We ran DFT (LDA) on gallium(III) antimonide (GaSb) (Pmmn) (remark: doubtful: it includes the strain energy of another functional's geometry) and found that its formation energy per atom is 0.1 eV per atom. Experiment gives GaSb (zincblende, F-43m) a formation enthalpy of -44 kJ/mol, or -0.228 eV/atom (298 K).
When AgNa2N (P4/mmm) is calculated with SevenNet-0 (machine-learned potential), the formation energy per atom is 0.2 eV per atom.
When W2Si3C5 (P3m1) is calculated with MACE-MPA-0 (machine-learned potential), the formation energy per atom is 0.1 eV per atom.
When In3Ga4P7 (R3m) is calculated with TPSS (remark: doubtful: it includes the strain energy of another functional's geometry), the formation energy per atom is -0.3 eV per atom.
We ran DFT-r2SCAN on Ce3In (Pm-3m) (remark: doubtful: it includes the strain energy of another functional's geometry) and found that its formation energy per atom is -0.3 eV per atom.
We ran revPBE on Al3PAs2 (Imm2) and found that its formation energy per atom is -0.5 eV per atom.
We ran DFT-PBEsol on TaMoO4 (Cmmm) and found that its formation energy per atom is -2.3 eV per atom.
We ran BLYP on NiSi (F-43m) and found that its formation energy per atom is 0.2 eV per atom. Experiment gives NiSi (Pnma) a formation enthalpy of -20.6 kcal/mol (298 K).
When GaAl3PSb2As (Pm) is calculated with r²SCAN+D3(BJ)-ATM, the formation energy per atom is -0.4 eV per atom.
We ran MACE-MPA-0 (machine-learned potential) on Pt3Co5Si8 (Cm) and found that its formation energy per atom is -0.6 eV per atom.
When Cd3Sn2MgO6 (P4mm) is calculated with DFT (LDA) (remark: doubtful: it includes the strain energy of another functional's geometry), the formation energy per atom is -1.1 eV per atom.
When TaVS5 (I4mm) is calculated with DFT-PBE (remark: doubtful: it includes the strain energy of another functional's geometry), the formation energy per atom is -0.5 eV per atom.